Computed values

r2SCAN+rVV10 gives C8H7N3O2 [P-1] a CBM effective mass of 6.40 m_e.